formula & space group & functional & calculated onset above band gap [eV] & onset of direct absorption at 10 per μm [eV] & direct absorption at 589 nm [per μm] & efficiency of an ideal solar cell 0.5 μm thick by direct absorption [%] \\
\hline
H2Te2S4 & P1 & r2SCAN+rVV10 shifted to the HSE06 gap & 0.23 & 2.45 & 0.00 & 16.2 \\
ZrS2IBr & P-1 & r2SCAN+rVV10 shifted to the HSE06 gap & 0.11 & 3.18 & 0.00 & 15.3 \\